Calculated properties

With HSE06 hybrid DFT, we obtain for Cu on Hf's site in monoclinic HfO2 [P21/c] (remark: less sure for a partly filled d or f shell; the host's gap may be too narrow; this method missed its lab check) a (1+/1-) level relative to the valence band maximum of 0.94 eV, a (1+/1-) level's depth below the conduction band minimum of 4.74 eV, a (1-/2-) level relative to the valence band maximum of 1.49 eV, a (1-/2-) level's depth below the conduction band minimum of 4.19 eV, a (2-/3-) level relative to the valence band maximum of 4.39 eV and a (2-/3-) level's depth below the conduction band minimum of 1.30 eV.